Calculations on Na₂Ca₅I₁₂ (space group P-1) with Boltzmann equation in r2SCAN yield a fraction of the phonon thermal conductivity carried by interband tunneling at 300 K (r2SCAN BTE) of 26 %, a κl,avg at T = 300 K (r²SCAN) of 0.45 W/(m·K), a lattice thermal conductivity anisotropy ratio κ_max/κ_min at 300 K (BTE, r2SCAN) of 2.56, a smallest eigenvalue of the κL tensor at 300 K (r2SCAN-BTE) of 0.24 W/(m·K) and an average frequency-normalised phonon linewidth at 300 K (Boltzmann transport, r2SCAN) of 5.7 %.
Calculations on IrSb3 (space group Im-3) with Boltzmann equation in r2SCAN yield a fraction of the phonon thermal conductivity carried by interband tunneling at 300 K (r2SCAN BTE) of 1 %, a κl,avg at T = 300 K (r²SCAN) of 17.3 W/(m·K), a lattice thermal conductivity anisotropy ratio κ_max/κ_min at 300 K (BTE, r2SCAN) of 1.00, a smallest eigenvalue of the κL tensor at 300 K (r2SCAN-BTE) of 17.26 W/(m·K) and an average frequency-normalised phonon linewidth at 300 K (Boltzmann transport, r2SCAN) of 0.2 %. Measurements on IrSb3 (Im-3) find a thermal conductivity of 20 W/(m K) (skutterudite, polycrystal, 298 K, hot-pressed).
Calculations on BaMg₂V₂O₈ (space group I4₁/acd) with Boltzmann equation in r2SCAN yield a fraction of the phonon thermal conductivity carried by interband tunneling at 300 K (r2SCAN BTE) of 25 % and a mean phonon Γ/ω (r2SCAN, 300 K) of 1.8 %.
With DFT-r2SCAN, we obtain for ZnICl (space group I2₁2₁2₁) a fraction of the phonon thermal conductivity carried by interband tunneling at 300 K (r2SCAN BTE) of 15 %, a lattice thermal conductivity anisotropy ratio κ_max/κ_min at 300 K (BTE, r2SCAN) of 1.51, a smallest eigenvalue of the κL tensor at 300 K (r2SCAN-BTE) of 0.39 W/(m·K), an average frequency-normalised phonon linewidth at 300 K (Boltzmann transport, r2SCAN) of 5.1 %, a largest eigenvalue of κ_lat (r2SCAN, phonon BTE, T = 300 K) of 0.58 W/(m·K) and a mean free path above which phonons carry half of the heat at 300 K (Boltzmann transport, r²SCAN) of 4.1 nm.
Calculations on anatase TiO₂ (space group I4₁/amd) with Boltzmann equation in r2SCAN yield a fraction of the phonon thermal conductivity carried by interband tunneling at 300 K (r2SCAN BTE) of 6 %, a κl,avg at T = 300 K (r²SCAN) of 9.9 W/(m·K), a lattice thermal conductivity anisotropy ratio κ_max/κ_min at 300 K (BTE, r2SCAN) of 2.05, a smallest eigenvalue of the κL tensor at 300 K (r2SCAN-BTE) of 5.81 W/(m·K) and an average frequency-normalised phonon linewidth at 300 K (Boltzmann transport, r2SCAN) of 3.9 %. In experiments on TiO2 (anatase, I41/amd), the thermal conductivity is 5.7 W/(m K) (300 nm polycrystalline sputtered film, through-thickness, electrical conductivity below 3 S/m, pulsed light heating thermoreflectance).
Calculations on Ca3Ga2P4 (space group C2/c) with Boltzmann equation in r2SCAN yield a fraction of the phonon thermal conductivity carried by interband tunneling at 300 K (r2SCAN BTE) of 14 %, a mean κ_lat at T = 300 K obtained by solving the phonon Boltzmann equation with r2SCAN force constants of 2.11 W/(m·K), a r2SCAN anisotropy ratio (max/min) of the lattice thermal conductivity κL at 300 K of 1.3, a minimum over directions of the r2SCAN lattice thermal conductivity (LTC) at 300 K of 1.77 W/(m·K) and a mean phonon Γ/ω (r2SCAN, 300 K) of 2.8 %.
Calculations on FePS (space group P2₁/c) with Boltzmann equation in r2SCAN yield a fraction of the phonon thermal conductivity carried by interband tunneling at 300 K (r2SCAN BTE) of 0.0 % and a mean κ_lat at T = 300 K obtained by solving the phonon Boltzmann equation with r2SCAN force constants of 64.18 W/(m·K).
Calculations on Sm2OSeF2 (space group P63/m) with Boltzmann equation in r2SCAN yield a fraction of the phonon thermal conductivity carried by interband tunneling at 300 K (r2SCAN BTE) of 10 %, a mean κ_lat at T = 300 K obtained by solving the phonon Boltzmann equation with r2SCAN force constants of 3.53 W/(m·K), a r2SCAN anisotropy ratio (max/min) of the lattice thermal conductivity κL at 300 K of 3.0, a minimum over directions of the r2SCAN lattice thermal conductivity (LTC) at 300 K of 2.10 W/(m·K) and a mean phonon Γ/ω (r2SCAN, 300 K) of 1.6 %.
Calculations on pyrochlore Y₂Pt₂O₇ with Boltzmann equation in r2SCAN yield a fraction of the phonon thermal conductivity carried by interband tunneling at 300 K (r2SCAN BTE) of 2 %, a mean κ_lat at T = 300 K obtained by solving the phonon Boltzmann equation with r2SCAN force constants of 21.01 W/(m·K), a lattice thermal conductivity anisotropy ratio κ_max/κ_min at 300 K (BTE, r2SCAN) of 1.00, a smallest eigenvalue of the κL tensor at 300 K (r2SCAN-BTE) of 21.01 W/(m·K), an average frequency-normalised phonon linewidth at 300 K (Boltzmann transport, r2SCAN) of 1.3 % and a lattice contribution to the thermal conductivity κ_lat (300 K, 20 nm grains, r2SCAN) of 4.1 W/(m·K).
With Boltzmann equation in r2SCAN, we obtain for yavapaiite-type BaGe(PO₄)₂ a fraction of the phonon thermal conductivity carried by interband tunneling at 300 K (r2SCAN BTE) of 7 %, a κl,avg at T = 300 K (r²SCAN) of 3.47 W/(m·K), a lattice thermal conductivity anisotropy ratio κ_max/κ_min at 300 K (BTE, r2SCAN) of 2.32, a smallest eigenvalue of the κL tensor at 300 K (r2SCAN-BTE) of 2.22 W/(m·K) and an average frequency-normalised phonon linewidth at 300 K (Boltzmann transport, r2SCAN) of 2.2 %.
Calculations on CaMg₃(CO₃)₄ (space group R32) with Boltzmann equation in r2SCAN yield a fraction of the phonon thermal conductivity carried by interband tunneling at 300 K (r2SCAN BTE) of 18 %, a κl,avg at T = 300 K (r²SCAN) of 3.45 W/(m·K), a lattice thermal conductivity anisotropy ratio κ_max/κ_min at 300 K (BTE, r2SCAN) of 1.21, a smallest eigenvalue of the κL tensor at 300 K (r2SCAN-BTE) of 3.23 W/(m·K) and an average frequency-normalised phonon linewidth at 300 K (Boltzmann transport, r2SCAN) of 2.3 %.
Calculations on SrTaF₇ (space group P2₁/m) with DFT-r2SCAN yield a fraction of the phonon thermal conductivity carried by interband tunneling at 300 K (r2SCAN BTE) of 30 %, a r2SCAN anisotropy ratio (max/min) of the lattice thermal conductivity κL at 300 K of 1.2, a minimum over directions of the r2SCAN lattice thermal conductivity (LTC) at 300 K of 1.06 W/(m·K), a mean phonon Γ/ω (r2SCAN, 300 K) of 5.2 %, a largest eigenvalue of κ_lat (r2SCAN, phonon BTE, T = 300 K) of 1.22 W/(m·K) and a mean free path above which phonons carry half of the heat at 300 K (Boltzmann transport, r²SCAN) of 3.4 nm.
With DFT-r2SCAN, we obtain for SiO₂ (space group I-42d) a fraction of the phonon thermal conductivity carried by interband tunneling at 300 K (r2SCAN BTE) of 5 %, a lattice thermal conductivity anisotropy ratio κ_max/κ_min at 300 K (BTE, r2SCAN) of 1.13, a smallest eigenvalue of the κL tensor at 300 K (r2SCAN-BTE) of 10.11 W/(m·K), a mean phonon Γ/ω (r2SCAN, 300 K) of 2.4 %, a largest eigenvalue of κ_lat (r2SCAN, phonon BTE, T = 300 K) of 11.43 W/(m·K) and a mean free path above which phonons carry half of the heat at 300 K (Boltzmann transport, r²SCAN) of 9.3 nm.
With DFT-r2SCAN, we obtain for NaSbO3 (space group Fd-3m) a fraction of the phonon thermal conductivity carried by interband tunneling at 300 K (r2SCAN BTE) of 14 %, a lattice thermal conductivity anisotropy ratio κ_max/κ_min at 300 K (BTE, r2SCAN) of 1.00, a smallest eigenvalue of the κL tensor at 300 K (r2SCAN-BTE) of 3.77 W/(m·K), a mean phonon Γ/ω (r2SCAN, 300 K) of 3.6 %, a largest eigenvalue of κ_lat (r2SCAN, phonon BTE, T = 300 K) of 3.77 W/(m·K) and a mean free path above which phonons carry half of the heat at 300 K (Boltzmann transport, r²SCAN) of 28.4 nm.
Calculations on Li2BeF4 (space group R-3) with Boltzmann equation in r2SCAN yield a fraction of the phonon thermal conductivity carried by interband tunneling at 300 K (r2SCAN BTE) of 19 %, a κl,avg at T = 300 K (r²SCAN) of 3.6 W/(m·K), a lattice thermal conductivity anisotropy ratio κ_max/κ_min at 300 K (BTE, r2SCAN) of 1.31, a smallest eigenvalue of the κL tensor at 300 K (r2SCAN-BTE) of 3.27 W/(m·K) and an average frequency-normalised phonon linewidth at 300 K (Boltzmann transport, r2SCAN) of 2.2 %.
Calculations on LiUNbO₆ (space group P2₁/c) with Boltzmann equation in r2SCAN yield a fraction of the phonon thermal conductivity carried by interband tunneling at 300 K (r2SCAN BTE) of 17 %, a κl,avg at T = 300 K (r²SCAN) of 3.31 W/(m·K), a lattice thermal conductivity anisotropy ratio κ_max/κ_min at 300 K (BTE, r2SCAN) of 2.08, a smallest eigenvalue of the κL tensor at 300 K (r2SCAN-BTE) of 1.98 W/(m·K) and a mean phonon Γ/ω (r2SCAN, 300 K) of 3.6 %.